With r²SCAN, we obtain for Ga2ZnSr4 [I4/mmm] a ΔE_f of -0.27 eV atom⁻¹.

Calculations on Al9PdCa [P63/mmc] with r²SCAN yield a Pd 4d electron count per atom (filled states) of 9.3, an occupied Pd 4d band centre relative to E_F of -5.09 eV, an Al 3p electron count per atom (filled states) of 2.2 and an occupied Al 3p band centre relative to E_F of -3.81 eV.

With r²SCAN, we obtain for Co3Ta [R-3m] a reflectance at 450 nm of 63 %, a reflectance at 550 nm of 61 %, a reflectance at 633 nm of 57 % and a reflectance at 650 nm of 58 %.

Calculations on PaPb2Na3Te6 [C2/m] with r²SCAN+rVV10 shifted to the HSE06 gap yield a calculated offset of the absorption onset above the band gap of 0.35 eV, a direct optical absorption onset E_onset at 10 μm⁻¹ of 2.33 eV, an absorption coefficient at 589 nm from direct transitions of 0.60 per μm and an ideal PCE at 0.5 μm absorber thickness (direct transitions only) of 17.1 %.

Calculations on Sc12In3Al [P4/mmm] with r²SCAN yield a C11 of 113 GPa, a C12 of 42.8 GPa, a C13 of 42.8 GPa, a C33 of 112 GPa, a C44 of 51.5 GPa and a C66 of 52.5 GPa.

Calculations on SnV2P4O14 [P1] with r²SCAN+U yield a net spin moment of 0.19 Bohr magnetons per atom.

With r²SCAN, we obtain for Pt3NbCa2Si4 [P-4m2] an average atomic basin volume of calcium from Bader analysis of 13.0 Å^3, an average atomic basin volume of niobium from Bader analysis of 15.9 Å^3, an average atomic basin volume of platinum from Bader analysis of 26.1 Å^3 and an average atomic basin volume of silicon from Bader analysis of 14.9 Å^3.

Calculations on Na2SnTeO6 [P21/c] with r²SCAN shifted to the HSE06 gap yield a long-wavelength index of refraction of 1.90, an ion-clamped dielectric constant of 3.63, a refractive index n (λ = 589 nm) of 1.96, a Δn(λ → ∞) of 0.001, a birefringence (λ = 589 nm) of 0.001 and a constringence of 23.

With r²SCAN, we obtain for Y4GaC2Bi [P-6m2] a real relative permittivity (n² − k²) at 633 nm of 1.0 and an imaginary relative permittivity (2nk) at 633 nm of 14.

With HSE, we obtain for Na2AuF8 [C2/m] a calculated minimum vertical gap between the valence and conduction bands of 3.47 eV and a bandgap calculated with spin–orbit coupling (SOC) of 3.54 eV.

Calculations on C8H9BrOS [P-1] with r²SCAN+rVV10 yield a C24 of 0.8 GPa, a C25 of -0.6 GPa, a C26 of -2.6 GPa, a C34 of -1.2 GPa, a C35 of -1.1 GPa and a C36 of 0.4 GPa.

Calculations on C12H30Cl2N2NiO6 [P-1] with r²SCAN+rVV10 shifted to the HSE06 gap yield a 589 nm refractive index along an indicatrix axis inclined at 20° to b of 1.58, a refractive index for 589 nm light polarised at an angle of 17° to the a-axis of 1.60 and a 589 nm refractive index for polarization 26° off the c-axis of 1.61.

Calculations on SrPt3Ge2 [P63/mmc] with r²SCAN yield a volume-normalized absorption cross section of a small nanosphere in water (400–700 nm) of 22 μm²/μm³ and a volume-normalized absorption cross section of a small nanosphere in water (700–1350 nm) of 3.3 μm²/μm³.

With r²SCAN, we obtain for Al2Pt4PdY [I4/mmm] a reflectance at 450 nm of 52 %, a reflectance at 550 nm of 52 %, a reflectance at 633 nm of 55 % and a reflectance at 650 nm of 54 %.

Calculations on Al5RhSr [P4/mmm] with r²SCAN yield a Drude plasma frequency of 4.78 eV, a Fermi velocity v_F (rms) of 7.62 ×10⁵ m/s, a ρ_0 × λ of 17.0 ×10⁻¹⁶ Ω m², a minimum plasma energy ħω_p of 3.74 eV, a highest plasma frequency ω_p in any direction of 5.23 eV and a ρ_0λ along the best axis of 14.1 ×10⁻¹⁶ Ω m².

Calculations on RhRb3O3 [Cmcm] with r²SCAN yield a V_zz(Rh) of -41.8 ×10²¹ V/m² and a (V_xx − V_yy)/V_zz at the Rh site of 0.09.